trigonal Mg₂CaTe₃ (P3̄m1, No. 164) was studied in r2SCAN, where its atomic volume equals 28.3 Å3/atom.